Computed values

PBEsol run on WSiC2 in R3m, no. 160 (remark: without LO-TO splitting) finished: highest zone-center phonon frequency = 781 cm⁻¹
r2SCAN run on InBiTe2 in R3m, no. 160 finished: hole mass (harmonic mean over directions) = 0.241 m_e
PBEsol run on alpha-Mg2C3, point defect Cd_Mg, 1 of 16 replaced finished: computed widest gap near the Fermi level = 1.482 eV, computed gap between filled and empty levels = 1.482 eV
PET-MAD-S 1.6 (machine-learned potential) run on SrCu in P63/mmc, no. 194, point defect Zn_Cu (site 2 of 2), 1 of 16 replaced finished: substitution energy = -0.28 eV
MACE-MPA-0+D3(BJ) (machine-learned potential) run on wurtzite CdSe, point defect Sn_Se, 1 of 18 replaced finished: substitution energy = 2.58 eV
HSE06 run on Ag2PO4 in Fddd, (001) surface, 5.9 Å film (remark: doubtful: it includes the strain energy of another functional's geometry) finished: surface energy = 0.58 J/m²
r2SCAN run on NaLi2MoF6 in R-3, Br substituting for F, 1 in 24 finished: computed widest gap near the Fermi level = 2.759 eV, computed gap between filled and empty levels = 2.759 eV
HSE06 run on Y4RhNi in C2/c, (001) surface, 7.6 Å film finished: work function = 3.24 eV
HISS run on half-Heusler TiNiGe in F-43m, no. 216 finished: volume = 14.5 Å³ per atom
PBEsol+SOC run on CaMnF6 in Fm-3m, no. 225, point defect Sb_Ca, 1 of 4 replaced finished: net spin moment of the cell = 15.01 μB, largest spin moment on one atom = 3.612 μB, largest orbital moment on one atom, in size = 0.031 μB
r2SCAN run on (010)-oriented V5Mn6Ge surface in Cmmm, no. 65, film thickness 6.0 Å (remark: doubtful) finished: net magnetic moment = 0.52 μB per atom
r2SCAN run on Hf5Si3 in P63/mcm, no. 193, point defect Sb_Si, 1 of 12 replaced finished: density of states within about 0.4 eV of the Fermi level = 0.474 states/eV per atom
PBEsol run on MgCdGe2P4 in I-4, Ag substituting for Cd, 1 in 5 finished: substitution energy = 0.98 eV
PBEsol run on In2Au2Sn in P21/m, no. 11 finished: lowest optical phonon at the zone centre (negative if imaginary) = 25.37 cm⁻¹
HSE06 run on Zn2Cr3AlSe8 in R-3m, no. 166, point defect Cr_i^0, 28-atom simulation cell (remark: doubtful: the moment doesn't fit the electron count, so bands are partly filled on this k-mesh) finished: net spin moment of the cell = 23.75 μB, largest spin moment on one atom = 4.045 μB
rev-vdW-DF2 run on (100)-oriented LaPdGe2Si surface in I4mm, no. 107, film thickness 8.9 Å finished: work function = 3.97 eV
HSE06 run on (110)-oriented CoNiCu3Al5 surface in P4mm, no. 99, film thickness 6.2 Å (remark: doubtful) finished: density of states within about 0.2 eV of the Fermi level = 0.198 states/eV per atom, spin polarisation near the Fermi level = -13.03 %
r2SCAN+D3(BJ) run on PoHgSe2 in C2/m, no. 12 finished: computed smallest direct gap = 0.624 eV
rVV10 run on Bi4Sb2S2Te7 in P1, no. 1 finished: computed smallest direct gap = 0.232 eV
sX-LDA run on (100)-oriented CsAg3Se2 surface in C2/m, no. 12, film thickness 15.2 Å finished: electron affinity = 3.62 eV
r2SCAN run on Cu2HgSnS4 in I-42m, Li substituting for Cu, 1 in 8 finished: computed gap between filled and empty levels = 0.090 eV
BEEF-vdW run on FePtPdNi in Amm2, no. 38, point defect Pt_Ni^0 (site 1 of 2), 32-atom cell, μi = μi(pure element) (remark: doubtful: it includes the strain energy of another functional's geometry) finished: formation energy = 0.14 eV
PBEsol run on Rh4CuAl5 in P4/mmm, no. 123 finished: formation energy = -0.92 eV per atom
r2SCAN run on (110)-oriented Ge2Si surface in Cmc21, no. 36, 11.8-Å-thick slab passivated with hydrogen finished: electron affinity = 3.35 eV